Simulation summary

r²SCAN on HSE06 geometries gives interstitial Au in wurtzite GaN [P63mc] (charge +2, spin 1/2, about Cs symmetry, nucleus: Ga with 4 N at 1.90 to 2.01 Å and 1 Ga at 2.73 Å, 5.69 Å from the atom with the most spin) (remark: the isotropic part lacks core polarization; in a test radical the isotropic part was over 25% off the all-electron value) an isotropic ⁶⁹Ga hyperfine coupling a of -4.84 MHz and an axial ⁶⁹Ga hyperfine coupling b (A∥ = a + 2b) of -0.39 MHz. DD-PBE0 on HSE06 geometries gives the platinum interstitial in GaAs (charge +1, spin 1/2, about C1 symmetry, nucleus: Ga with 3 As at 2.40 to 2.57 Å and 1 Pt at 2.43 Å, 3.0 Å from the atom with the most spin) (remark: the isotropic part lacks core polarization) an isotropic ⁶⁹Ga hyperfine coupling a of 54.1 MHz and an axial ⁶⁹Ga hyperfine coupling b (A∥ = a + 2b) of 5.11 MHz. r²SCAN on HSE06 geometries gives magnesium at the gallium position adjacent to a vacancy on the phosphorus sublattice in GaP (charge -1, spin 1/2, about Cs symmetry, nucleus: Ga with 3 P at 2.38 to 2.41 Å, with the most spin) (remark: the isotropic part lacks core polarization; in a test radical the isotropic part was over 25% off the all-electron value) an isotropic ⁶⁹Ga hyperfine coupling a of 1762 MHz and an axial ⁶⁹Ga hyperfine coupling b (A∥ = a + 2b) of 73.7 MHz. PBEsol on HSE06 geometries gives sulfur at the oxygen position adjacent to zinc at the gallium position in β-Ga2O3 (charge 0, spin 1/2, on the Ga site with 4 O at a mean 1.84 Å and the O site with 3 Ga at a mean 1.91 Å, about Cs symmetry, nucleus: Ga with 4 O at 1.83 to 1.88 Å, 3.21 Å from the atom with the most spin, mean of 2 alike) (remark: this charge is never the stable one; the isotropic part lacks core polarization) an isotropic ⁶⁹Ga hyperfine coupling a of -11.8 MHz and an axial ⁶⁹Ga hyperfine coupling b (A∥ = a + 2b) of 0.29 MHz.